We ran HSE on atokite (Pd3Sn) ((001) biaxial strain, ε∥ = -3%, ε⊥ = 0) and found that its computed energy band gap is 0.00 eV.
When WMo2Ge2Si4 (No. 12) is calculated with GGA-PBEsol, the computed energy band gap is 0.00 eV.
When magnesium boron nitride (No. 123) (+1% axial strain in the [001] direction) is calculated with r²SCAN, the total energy per atom referenced to zero strain is 0.824 meV atom⁻¹ and the uniaxial stress (+ tensile, − compressive) is 2.663 GPa.
We ran GGA-PBEsol on Cs2FeF6 (P-3m1) (spins alternating (0001) planes) and found that its highest spin moment of any atom is 3.445 μB and its energy relative to the ferromagnetically initialized state is -101.0 meV per Fe atom.
We ran GGA-PBEsol on Mg8TiSi3Se16 (No. 6) and found that its average electron effective mass is 2.32 mₑ.
We ran rev-vdW-DF2 on V2ZrS4Te2 (No. 164) (lattice fixed to that of Hf2ZrS4Te2) and found that its density of states N(E) averaged over approximately EF ± 0.2 eV is 0.676 states/eV per atom, its spin polarisation in the vicinity of the Fermi level is 80.07 % and its highest spin moment of any atom is 1.368 μB.
When Sr2CoAuIn4 (No. 38) is calculated with HISS, the mean atomic volume is 24.5 A^3/atom.
When BaSr2MgP2O (No. 107) is calculated with r²SCAN, the formation energy per atom is -1.53 eV per atom.
When Hf3S4SeTe (No. 156) is calculated with PET-MAD-S 1.6 (machine-learned potential) (remark: doubtful: it includes the strain energy of another functional's geometry), the formation energy per atom is -1.63 eV per atom.
We ran SevenNet-l3i5 (machine-learned potential) on stannite copper cadmium tin selenide (No. 121) (-2% axial strain in the [100] direction) and found that its total energy per atom referenced to zero strain is 0.909 meV atom⁻¹ and its uniaxial stress (+ tensile, − compressive) is -0.549 GPa.
When Ir2Co2PdAl5 (No. 12) is calculated with PET-OMat-S (machine-learned potential), the bulk modulus B is 182 GPa.
We ran GGA-PBEsol on Al6GaP4As3 (No. 160) (biaxially strained by -1.6% in the (0001) plane) and found that its directionally averaged hole effective mass (harmonic mean) is 0.287 mₑ, its total energy per atom referenced to zero strain is 6.279 meV atom⁻¹ and its average in-plane stress (tensile positive) is -2.950 GPa.
When NaAgBaCrV2O8 (No. 156) is calculated with GGA-PBEsol (remark: doubtful), the formation energy per atom is -2.19 eV per atom.
We ran r²SCAN on CaPdCuGa2 (No. 119) and found that its mean atomic volume is 18.5 A^3/atom.
When Pd2AgSn (No. 123) is calculated with LDA, the density of states N(E) averaged over approximately EF ± 0.2 eV is 0.560 states/eV per atom and the mean Fermi speed is 5.091 10⁵ m/s.
When CrRu2MoN4 (P-3m1) is calculated with SevenNet-0 (machine-learned potential), the VRH shear modulus G is 41.47 GPa, the polycrystalline Young's modulus (Hill) is 114.6 GPa, the C11 is 265.7 GPa, the C12 is 114.1 GPa, the C13 is 96.91 GPa and the C33 is 305.1 GPa.
We ran r²SCAN on VNi7 (P-6m2) (on the lattice of HfNi7) (remark: doubtful) and found that its total magnetic moment per atom is 0.22 μB per atom.
We ran SOGGA on V4InAlC2 (No. 187) and found that its formation energy per atom is -0.50 eV per atom.
When Cr2Mn (No. 12) (biaxially strained by -3% in the (010) plane) is calculated with MEAM (force field), the mean atomic volume is 11.8 A^3/atom.
We ran HSE on LiAgCrO4 (No. 82) (+3.6% axial strain in the [001] direction) and found that its computed energy band gap is 3.28 eV.
When Be2Si2P3Bi (No. 5) is calculated with HSE, the mean atomic volume is 18.6 A^3/atom.
When TiCr2S6 (C2/m) (+1.5% uniaxial strain along [010], other dimensions held) is calculated with r²SCAN+rVV10, the total magnetic moment per atom is 0.50 μB per atom.
When Li4CoSn2S7 (No. 5) is calculated with PBEsol+SOC, the highest spin moment of any atom is 2.260 μB and the maximum on-site orbital magnetic moment (absolute value) is 0.163 μB.
When Pb4Sn2Se5Te (No. 156) (applied [1-100]–[11-20] shear of +1.2%) is calculated with HISS, the computed energy band gap is 0.35 eV.